We ran DFT (PBEsol) on the Si_Sn^{0} defect in Nb4C2SiSn in P-6m2 (32 atoms per supercell, pure elements as reference) and found that its E_form is 0.01 eV. We ran HSE06 hybrid DFT on the (100) surface of Cd4ZnS4Te in I-4m2 (6.2 Å film) (remark: doubtful: the cells may differ in a second way, such as a distortion that only some of them made, so their differences needn't come from the stated change) and found that its γ_surf is 0.37 J/m². When LaRhPd2Al4 in R-3m is calculated with r2SCAN+SOC, the near-Fermi-level density of states (DOS, window half-width ≈ 0.4 eV) is 0.445 states/eV per atom. We ran DFT (PBEsol) on Ti2Ir2Sn in P4/mbm and found that its near-Fermi-level density of states (DOS, window half-width ≈ 0.4 eV) is 0.460 states/eV per atom. We ran r2SCAN meta-GGA on the V_Te^{0} defect (next to 3 Cd and 1 Hg) in Cd5HgSe4Te2 in Cm (36 atoms per supercell, pure elements as reference) and found that its E_form is 1.79 eV. When La3Cu in Pnma is calculated with r2SCAN meta-GGA, the near-Fermi-level density of states (DOS, window half-width ≈ 0.4 eV) is 1.173 states/eV per atom. When a neutral Sr vacancy (next to 1 S and 5 Se) in Sr4SSe3 in P2/c (32-atom cell, from the pure elements) is calculated with r2SCAN meta-GGA, the E_form is 7.66 eV. We ran HISS on a sheet of Mo5S6Se4 in Cm (2 layers) and found that its theoretical E_g^dir is 2.018 eV. We ran r2SCAN meta-GGA on the In_Hg defect in magnesium cadmium mercury telluride Mg2CdHgTe4 in P3m1 (site fraction 1/4) and found that its unit-cell parameter a is 4.632 Å, its c is 15.07 Å, its mean dopant-site bond length (CN = 4) is 2.915 Å and its relative change in mean atomic volume is 1.113 %. When dinickel boride in I4/mcm is calculated with BEEF-vdW, the near-Fermi-level density of states (DOS, window half-width ≈ 0.4 eV) is 0.651 states/eV per atom. We ran DFT-LDA on the V_Te^{0} defect (site 3 of 3) in cesium rubidium telluride CsRbTe3 in Cc (30 atoms per supercell, pure elements as reference) (remark: doubtful: it includes the strain energy of another functional's geometry) and found that its E_form is 0.68 eV. When a neutral B-on-N antisite in SrRh2B2N in I4/mmm (30-atom cell, from the pure elements) is calculated with TM (remark: doubtful: it includes the strain energy of another functional's geometry), the E_form is 3.12 eV. We ran r2SCAN meta-GGA on the scandium phosphide Sc3P in Pnma and found that its volume is 20.6 Å3/atom. We ran r2SCAN meta-GGA on the V_Al^{0} defect (next to 8 Al, 2 Mo and 2 Ta) in Ta-Nb-Mo-Al compound TaNbMoAl9 in Fmm2 (36-atom simulation cell) and found that its average displacement of first-nearest-neighbor atoms away from the defect site is -0.052 Å and its maximum atomic displacement in the host lattice is 0.189 Å. When the V-W-Rh compound V2WRh in P4/mmm is calculated with rVV10 (remark: doubtful), the average Fermi velocity is 2.522 10⁵ m/s. When the (10-11) surface of Mo-Cr compound Mo6Cr7 in R-3m (d_slab = 4.1 Å) is calculated with r2SCAN meta-GGA (remark: doubtful), the magnetic moment is 1.13 μ_B/atom. We ran DFT (PBEsol) on SrFeN2 in Cmce and found that its near-Fermi-level density of states (DOS, window half-width ≈ 0.4 eV) is 0.630 states/eV per atom. We ran DFT (PBEsol) on the (110) surface of Sc-Zr-Ru compound ScZr4Ru5 in P4/mmm (d_slab = 9.1 Å) and found that its γ_surf is 2.40 J/m². When Ta3TiRu2Rh2Co4Al4 in Fmm2 is calculated with SCAN+rVV10 (remark: doubtful: it includes the strain energy of another functional's geometry), the E_f is -0.77 eV atom⁻¹. When the (001) surface of BaZnSe2 in Pnma (15.2 Å film) is calculated with DFT (PBEsol), the γ_surf is 0.53 J/m². When the Ti-Rh-Pd-Ga compound TiRhPdGa in I-4m2 is calculated with DFT (PBEsol) (remark: doubtful: the average over energy may be far from the value at the Fermi level itself, and can even change the other way), the near-Fermi-level density of states (DOS, window half-width ≈ 0.4 eV) is 0.571 states/eV per atom. When the Ar_i^{0} defect in barium osmium iron oxide BaOsFeO6 in P312 (27 atoms per supercell, pure elements as reference) is calculated with DFT-LDA (remark: doubtful: it includes the strain energy of another functional's geometry), the E_form is 2.44 eV. We ran DFT (PBEsol) on the Mg-Au-Sn compound Mg2AuSn in P4/mmm and found that its B_0 is 59 GPa. When HfZrCN(11-20) in P3m1 (d_slab = 8.0 Å) is calculated with BEEF-vdW, the theoretical energy band gap is 0.00 eV.